formula & symmetry & method & result \\
\hline
Cu$_{7}$BaK$_{3}$S$_{6}$ & C2/m, No. 12 & r²SCAN & E$_{hull}$ 0.0 meV per atom; cohesive energy per atom 3.79 eV per atom; density ρ 4.08 g/cm3 \\
Cu$_{2}$Ir & P-3m1, No. 164 & r²SCAN & resistivity–mean free path product along the worst axis 9.01 ×10⁻¹⁶ Ω m² \\
Zr$_{4}$CaS$_{8}$ & C2/m, No. 12 & r²SCAN & average Bader volume of Ca 14.2 Å³; average Bader volume of Zr 12.8 Å³; average Bader volume of S 31.0 Å³ \\
PdAgTe$_{2}$ & Pmma, No. 51 & r²SCAN & silver electric field gradient (V$_{zz}$) 1.68 ×10²¹ V/m²; η of the EFG at Ag 0.51; palladium electric field gradient (V$_{zz}$) -2.58 ×10²¹ V/m²; η of the EFG at Pd 0.60; magnitude of the Pd quadrupole coupling constant 41.3 MHz; highest-frequency Pd NQR line 11.7 MHz \\
MoIr5 & P-62m & r²SCAN & R at λ = 450 nm 67 %; R at λ = 550 nm 67 %; R at λ = 633 nm 68 %; R at λ = 650 nm 68 % \\
Co$_{5}$Fe & P-62m, No. 189 & r²SCAN & heat of formation 0.06 eV per atom \\
TiUCsTe$_{5}$ & Pmma, No. 51 & r2SCAN+rVV10 & avg. Bader charge (Cs) 0.79 e; avg. Bader charge (U) 1.70 e; avg. Bader charge (Ti) 1.43 e; avg. Bader charge (Te) -0.78 e \\
C$_{5}$H$_{6}$Br$_{2}$S$_{5}$ & P-1, No. 2 & r2SCAN+rVV10 shifted to the HSE06 gap & calculated absorption onset relative to the band gap 0.39 eV; energy at which direct absorption first reaches 10 per micrometre 2.75 eV; linear absorption coefficient (direct transitions, 589 nm) 0.00 per μm; ideal solar cell efficiency for a 0.5 μm thick absorber with direct absorption only 9.5 % \\